formula; symmetry; theory; result
C6H12N2O7P2; P-1, #2; r2SCAN+rVV10; "hole mass (at 2° from [1−10]) 5.4 m_e; hole mass (at 6° from [110]) 12 m_e; hole mass (at 6° from the normal to the ab plane) 36 m_e"
GdHBrCl; P-3m1; r2SCAN+rVV10; "hole mass (in the ab plane) 2.0 m_e; hole mass (along c) 2.0 m_e"
RbAuI2; R-3m; r2SCAN+rVV10; "hole mass (in the ab plane) 4.4 m_e; hole mass (along c) 0.88 m_e"
Ba2WN3; P-1, #2; DFT (r2SCAN); "hole mass (at 20° from [11−1]) 5.3 m_e; hole mass (at 13° from c) 11 m_e; hole mass (at 12° from the normal to the bc plane) 17 m_e"